Task: estimate the r²SCAN molecular dynamics result for one impact of a neutral 50 eV Ar atom on Si(100)-(2×1), with one F on each dimer atom (incident along the normal, on a line that passes 1.31 Å from Si 2.5 Å below the top and 0.63 Å from Si 3.9 Å below the top, slab at 0 K, depths below the host's highest atom, negative above it) (remark: one trajectory, not a mean).
Answer: distance from the impinging particle to its closest neighbor after 26.2 fs of simulation time 2.66 Å, distance from the impinging particle to its closest neighbor after 30.5 fs of simulation time 2.28 Å, distance from the impinging particle to its closest neighbor after 48 fs of simulation time 1.44 Å, distance from the impinging particle to its closest neighbor after 56 fs of simulation time 2.02 Å, distance from the impinging particle to its closest neighbor after 221 fs of simulation time 2.75 Å and distance from the impinging particle to its closest neighbor after 326 fs of simulation time 2.46 Å

Task: estimate the r²SCAN molecular dynamics result for one impact of a neutral 15 eV Ar atom on two-dimensional MoS₂ monolayer (incident along the normal, aimed at a point 0.1 Å from the highest atom, which is S, on a line that passes 0.10 Å from S at the top and 1.73 Å from Mo 1.6 Å below the top, slab at 0 K, depths below the host's highest atom, negative above it) (remark: one trajectory, not a mean).
Answer: distance from the impinging particle to its closest neighbor after 1.3 fs of simulation time 3.74 Å, distance from the impinging particle to its closest neighbor after 8.9 fs of simulation time 3.09 Å, distance from the impinging particle to its closest neighbor after 16.7 fs of simulation time 2.46 Å, distance from the impinging particle to its closest neighbor after 25.1 fs of simulation time 1.91 Å, distance from the impinging particle to its closest neighbor after 29.4 fs of simulation time 1.80 Å and distance from the impinging particle to its closest neighbor after 56.8 fs of simulation time 2.61 Å

Task: estimate the r²SCAN molecular dynamics result for one impact of a neutral 50 eV Ar atom on fluorinated m-HfO₂(1̄11) slab with F coverage of 18.3 nm⁻² (incident along the normal, aimed at a point 0.1 Å from the middle of the widest gap between the top atoms, on a line that passes 1.73 Å from F 1.0 Å above the top and 1.85 Å from F 0.3 Å above the top, slab at 0 K, depths below the host's highest atom, negative above it) (remark: one trajectory, not a mean).
Answer: distance from the impinging particle to its closest neighbor after 0.8 fs of simulation time 3.41 Å, distance from the impinging particle to its closest neighbor after 5 fs of simulation time 2.87 Å, distance from the impinging particle to its closest neighbor after 9.2 fs of simulation time 2.39 Å, distance from the impinging particle to its closest neighbor after 13.4 fs of simulation time 2.03 Å, distance from the impinging particle to its closest neighbor after 17.8 fs of simulation time 1.83 Å and distance from the impinging particle to its closest neighbor after 23.1 fs of simulation time 1.43 Å

Q: What does r²SCAN molecular dynamics give for one impact of a neutral 6.8 eV Xe atom on clean Pt(111) surface (target at 0 K, bombarded at 45° to the normal, line of incidence 1.40 and 1.12 Å from two Pt atoms in the top surface plane, depth zero at the highest host atom, negative on the vacuum side) (remark: one trajectory, not a mean)?
A: The distance from the impinging particle to its closest neighbor after 1.3 fs of simulation time is 4.43 Å, the distance from the impinging particle to its closest neighbor after 24 fs of simulation time is 3.89 Å, the distance from the impinging particle to its closest neighbor after 44.4 fs of simulation time is 3.47 Å, the distance from the impinging particle to its closest neighbor after 64.8 fs of simulation time is 3.12 Å, the distance from the impinging particle to its closest neighbor after 85.7 fs of simulation time is 2.80 Å and the distance from the impinging particle to its closest neighbor after 107.9 fs of simulation time is 2.46 Å.

Q: What does r²SCAN molecular dynamics give for one impact of a neutral 42 eV Ar atom on graphite cut parallel to the (0001) plane (incident along the normal, aimed at a point 0.1 Å from the highest C atom, on a line that passes 0.10 Å from C at the top and 1.36 Å from C at the top, slab at 0 K, depths below the host's highest atom, negative above it) (remark: one trajectory, not a mean)?
A: The distance from the impinging particle to its closest neighbor after 0.9 fs of simulation time is 3.42 Å, the distance from the impinging particle to its closest neighbor after 5.5 fs of simulation time is 2.77 Å, the distance from the impinging particle to its closest neighbor after 10.1 fs of simulation time is 2.14 Å, the distance from the impinging particle to its closest neighbor after 15 fs of simulation time is 1.57 Å, the distance from the impinging particle to its closest neighbor after 19.8 fs of simulation time is 1.31 Å and the distance from the impinging particle to its closest neighbor after 22.3 fs of simulation time is 1.40 Å.

Task: estimate the r²SCAN molecular dynamics result for one impact of a neutral 15 eV He atom on clean W(100) surface (normal incidence, impact parameters 1.16 and 1.63 Å to two top-layer W atoms, slab at 0 K, depth measured from the topmost host atom, positive inward) (remark: one trajectory, not a mean).
Answer: distance from the impinging particle to its closest neighbor after 0.5 fs of simulation time 3.52 Å, distance from the impinging particle to its closest neighbor after 2.9 fs of simulation time 2.92 Å, distance from the impinging particle to its closest neighbor after 5.3 fs of simulation time 2.33 Å, distance from the impinging particle to its closest neighbor after 7.8 fs of simulation time 1.80 Å, distance from the impinging particle to its closest neighbor after 10.5 fs of simulation time 1.39 Å and distance from the impinging particle to its closest neighbor after 13.9 fs of simulation time 1.38 Å

Q: What does r²SCAN molecular dynamics give for one impact of a neutral 15 eV Ar atom on rearranged form of amorphous SiO2 with F (incident along the normal, aimed at a point 0.1 Å from the middle of the widest gap between the top atoms, on a line that passes 1.84 Å from F 0.5 Å below the top and 1.56 Å from O 1.2 Å below the top, slab at 0 K, depths below the host's highest atom, negative above it) (remark: one trajectory, not a mean; a learned potential made the glass)?
A: The distance from the impinging particle to its closest neighbor after 1.3 fs of simulation time is 3.26 Å, the distance from the impinging particle to its closest neighbor after 8.9 fs of simulation time is 2.75 Å, the distance from the impinging particle to its closest neighbor after 16.6 fs of simulation time is 2.33 Å, the distance from the impinging particle to its closest neighbor after 24.7 fs of simulation time is 2.12 Å, the distance from the impinging particle to its closest neighbor after 33.7 fs of simulation time is 2.11 Å and the distance from the impinging particle to its closest neighbor after 43.4 fs of simulation time is 2.52 Å.

Task: estimate the r²SCAN molecular dynamics result for one impact of a neutral 25 eV Ar atom on initially bare Cu(111), after adding 9.1 Cl per nm² (incident along the normal, on a line that passes 0.30 Å from Cu 0.5 Å below the top and 1.30 Å from Cu 2.5 Å below the top, slab at 0 K, depths below the host's highest atom, negative above it) (remark: one trajectory, not a mean).
Answer: distance from the impinging particle to its closest neighbor after 1.2 fs of simulation time 3.72 Å, distance from the impinging particle to its closest neighbor after 7.1 fs of simulation time 3.37 Å, distance from the impinging particle to its closest neighbor after 13 fs of simulation time 2.96 Å, distance from the impinging particle to its closest neighbor after 19 fs of simulation time 2.31 Å, distance from the impinging particle to its closest neighbor after 25.1 fs of simulation time 1.68 Å and distance from the impinging particle to its closest neighbor after 30.8 fs of simulation time 1.39 Å

Q: What does r²SCAN molecular dynamics give for one impact of a neutral 15 eV Ar atom on rearranged form of amorphous Si3N4 with NH2 and NH (incident along the normal, aimed at a point 0.1 Å from the middle of the widest gap between the top atoms, on a line that passes 1.87 Å from H 2.1 Å below the top and 0.54 Å from N 3.1 Å below the top, slab at 0 K, depths below the host's highest atom, negative above it) (remark: one trajectory, not a mean; a learned potential made the glass)?
A: The distance from the impinging particle to its closest neighbor after 1.3 fs of simulation time is 3.31 Å, the distance from the impinging particle to its closest neighbor after 8.8 fs of simulation time is 2.80 Å, the distance from the impinging particle to its closest neighbor after 16.3 fs of simulation time is 2.37 Å, the distance from the impinging particle to its closest neighbor after 25.3 fs of simulation time is 1.97 Å, the distance from the impinging particle to its closest neighbor after 29.8 fs of simulation time is 1.88 Å and the distance from the impinging particle to its closest neighbor after 38.8 fs of simulation time is 2.17 Å.

Task: estimate the r²SCAN molecular dynamics result for one impact of a neutral 35 eV Ar atom on clean Ru(0001) surface (normally incident on a substrate at 0 K, aimed 0.1 Å off the center of the widest hollow among the outermost atoms, along a line 1.46 and 1.58 Å from two top-layer ruthenium atoms, depths from the outermost substrate atom, negative on the vacuum side) (remark: one trajectory, not a mean).
Answer: distance from the impinging particle to its closest neighbor after 1 fs of simulation time 4.14 Å, distance from the impinging particle to its closest neighbor after 6 fs of simulation time 3.54 Å, distance from the impinging particle to its closest neighbor after 11 fs of simulation time 2.96 Å, distance from the impinging particle to its closest neighbor after 16.1 fs of simulation time 2.42 Å, distance from the impinging particle to its closest neighbor after 21.3 fs of simulation time 1.95 Å and distance from the impinging particle to its closest neighbor after 27.5 fs of simulation time 1.67 Å